Computed values

Zn substituting for Ga (site 7 of 8) in Ga8Te4Se3S in P3m1 (x_Zn = 12.5%) was studied in r2SCAN+rVV10, where its calculated gap between filled and empty levels equals 0.000 eV.

Within HSE, a neutral Ga vacancy (site 2 of 3) in Ga3Al3PSb5 in P3m1 (36-atom cell) (remark: doubtful: the step to a band edge, which was taken from another method's bands, may not hold here) is found to have a calculated gap between filled and empty levels of 0.000 eV.

Within LDA, Sb substituting for Te in Cd2SeTe in P-4m2 (x_Sb = 12.5%) is found to have a calculated gap between filled and empty levels of 0.000 eV.

A neutral Si monovacancy (site 7 of 8) in GeSi15 in Amm2 (32-atom host supercell) was studied in SCAN, where its calculated gap between filled and empty levels equals 0.000 eV.

A neutral Cu interstitial in AgBiMo2O8 in I-4 (24-atom cell) was studied in GGA-PBEsol, where its calculated gap between filled and empty levels equals 0.000 eV.

Experimentally, WTe2 (1T') has a band gap of 0.06 eV (monolayer, film, epitaxial, approximate, spin-orbit gap, STS and ARPES). Within rev-vdW-DF2, a neutral Cu interstitial in 2H-tungsten(IV) telluride (24-atom host supercell) is found to have a calculated gap between filled and empty levels of 0.000 eV and a calculated widest gap near the Fermi level of 0.280 eV.

F substituting for O in layered lithium niobite (1 of 16 replaced) was studied in WC, where its calculated gap between filled and empty levels equals 0.000 eV.

HfC in P63mc was studied in GGA-PBEsol, where its calculated gap between filled and empty levels equals 0.000 eV.

HgZnSeTe in R3m was studied in PBE+D3(BJ), where its calculated gap between filled and empty levels equals 0.032 eV.

A neutral As monovacancy (next to 1 Al and 3 Ga) in InGaAlAs3 in P3m1 (24-atom host supercell) was studied in PBE+D3(BJ), where its calculated gap between filled and empty levels equals 0.000 eV.

Within r2SCAN+rVV10, a neutral Te monovacancy in Zr3Te2S in R32 (24-atom host supercell) is found to have a calculated gap between filled and empty levels of 0.000 eV.

Sn6S3SeTe2 in P-1 was studied in GGA-PBE, where its calculated gap between filled and empty levels equals 0.000 eV.